First-principles data

According to r2SCAN meta-GGA, Zn2Pt9Mo (P4/mmm, No. 123) has a N(EF) of 0.69 per eV per atom.